According to PBEsol, Ti2MnIn (P4/mmm) has a lowest optical phonon frequency at Γ (imaginary shown as negative) of 129.4 cm^-1.
According to PBEsol, orthorhombic WV2IrO8 (Imm2) has a lowest optical phonon frequency at Γ (imaginary shown as negative) of 130.9 cm^-1.
According to PET-OMAD-S (machine-learned potential), orthorhombic Mg5Rh6Bi (Cmmm) has a lowest optical phonon frequency at Γ (imaginary shown as negative) of 84.90 cm^-1.
At the EAM (force field) level, tetragonal Pt2PdNi6 (P4_2/mnm) shows a lowest optical phonon frequency at Γ (imaginary shown as negative) of 55.80 cm^-1.
According to MEAM (force field), orthorhombic Mn2Fe2Co3 (Imm2) has a lowest optical phonon frequency at Γ (imaginary shown as negative) of 71.77 cm^-1.
At the SevenNet-0 (machine-learned potential) level, orthorhombic MnFe5Al6 (Cmmm) shows a lowest optical phonon frequency at Γ (imaginary shown as negative) of 92.33 cm^-1.
According to PBEsol, monoclinic RhAsTe (P2_1/c) has a lowest optical phonon frequency at Γ (imaginary shown as negative) of 85.46 cm^-1.
At the PBEsol level, monoclinic KNaRu2O6 (C2/c) (remark: not the ground state) shows a lowest optical phonon frequency at Γ (imaginary shown as negative) of 52.28 cm^-1.